Simulation summary

Compound  Space group  System  Functional  Remark  Energy of the overall reaction per atom removed [eV]
MnCl2(10-14)  -  reaction Mn* + 2 Cl* + PF3(g) → Mn vacancy + MnCl2(PF3)(g) at a top Mn atom (originally bonded to 5 Cl), A = 1.58 nm² per surface cell  r2SCAN+rVV10  not checked against measurements  2.45
crystalline CuCl  F-43m  etch reaction CuCl(s) + 2 N2H4(g) → CuCl(N2H4)2(g)  r2SCAN+rVV10  -  -0.06
bare beta-Ga2O3(010)  -  reaction Ga* + 3 HCl(g) + 2 THF(g) → Ga vacancy holding 3 H + GaCl3(THF)2(g) at a top Ga atom (originally bonded to 3 O), A = 1.37 nm² per surface cell  HSE06-D3(BJ)//r2SCAN+rVV10  not checked against measurements; the surface is metastable, as it has a lower form  -5.61
β-ZrF4 (100) facet  -  reaction Zr* + 4 F* + 3 CH3COOH(g) → Zr vacancy + ZrF(CH3COO)3(g) + 3 HF(g) at a top Zr atom (originally bonded to 6 F), A = 1.54 nm² per surface cell  r2SCAN+rVV10  this method missed its lab check on which materials etch  3.66
fluorinated rutile SnO2(110), with 9.3 F per nm²  -  reaction Sn* + 4 F* + 2 CH3CN(g) → Sn vacancy + SnF4(CH3CN)2(g) at a top Sn atom (originally bonded to 5 O and 1 F), 1.29 nm² cell  RPBE//r2SCAN+rVV10  not checked against measurements; sensitive to the slab's thickness  2.02
crystalline AlF3  R-3c  etch reaction AlF3(s) + 3 iPrOH(g) → Al(OiPr)3(g) + 3 HF(g)  ωB97M-V//r2SCAN+rVV10  only r2SCAN+rVV10 has a lab check's verdict  4.67
fluorinated anatase TiO2(101), with 10.3 F per nm²  -  reaction Ti* + 4 F* + 3 HCOOH(g) → Ti vacancy + TiF(HCOO)3(g) + 3 HF(g) at a top Ti atom (originally bonded to 4 O and 2 F), A = 1.16 nm² per surface cell  ωB97M-V//r2SCAN+rVV10  r2SCAN+rVV10 missed its lab check on which materials etch  4.68
ScF3(100) at its sixfold site  -  reaction Sc* + 3 F* + TMEDA(g) → Sc vacancy + ScF3(TMEDA)(g) (TMEDA = tetramethylethylenediamine) at a top Sc atom (originally bonded to 6 F), 1.62 nm² cell  r2SCAN+rVV10  not checked against measurements; includes a rearrangement of the surface; the vacancy's form may be peculiar to r2SCAN+rVV10  2.17
bulk ZrF4  C2/c  etch reaction ZrF4(s) + CH3COOH(g) → ZrF3(CH3COO)(g) + HF(g)  HSE06-D3(BJ)//r2SCAN+rVV10  only r2SCAN+rVV10 has a lab check's verdict  2.40
crystalline ZnF2  P42/mnm  etch reaction ZnF2(s) + en(g) → ZnF2(en)(g) (en = ethylenediamine)  RPBE//r2SCAN+rVV10  only r2SCAN+rVV10 has a lab check's verdict  0.21
LaCl3(10-10)  -  reaction La* + 3 Cl* + 3 CH3COOH(g) → La vacancy + La(CH3COO)3(g) + 3 HCl(g) at a top La atom (originally bonded to 8 Cl), A = 1.96 nm² per surface cell  r2SCAN+rVV10  this method missed its lab check on which materials etch  4.50
clean (100) surface of NiO  -  reaction Ni* + 2 HCl(g) + 2 CO(g) → Ni vacancy holding 2 H + NiCl2(CO)2(g) at a top Ni atom (originally bonded to 5 O), A = 1.38 nm² per surface cell  rev-vdW-DF2//r2SCAN+rVV10  not checked against measurements  -2.12
BaF2(111)  -  reaction Ba* + 2 F* + SiH4(g) → Ba vacancy + BaHF(g) + SiH3F(g) at a top Ba atom (originally bonded to 7 F), A = 1.48 nm² per surface cell  r2SCAN+rVV10  this method missed its lab check on which materials etch  7.22
(01-12) GaF3 with one additional GaF3 unit  -  reaction Ga* + 3 F* + HNMe2(g) → GaF2(NMe2)(g) + HF(g) at the added Ga atom (originally bonded to 6 F), A = 2.01 nm² per surface cell  r2SCAN+rVV10  this method missed its lab check on which materials etch  3.23
fluorinated α-Al2O3 (0001) surface with an F coverage of 15.3 nm⁻²  -  reaction Al* + 3 F* + 2 N2H4(g) → Al vacancy + AlF3(N2H4)2(g) at a top Al atom (originally bonded to 3 O and 3 F), A = 1.37 nm² per surface cell  r2SCAN+rVV10  not checked against measurements  1.82
SnF4(001)  -  reaction Sn* + 4 F* + 4 HCOOH(g) → Sn vacancy + Sn(HCOO)4(g) + 4 HF(g) at a top Sn atom (originally bonded to 6 F), 1.65 nm² cell  rev-vdW-DF2//r2SCAN+rVV10  r2SCAN+rVV10 missed its lab check on which materials etch  2.90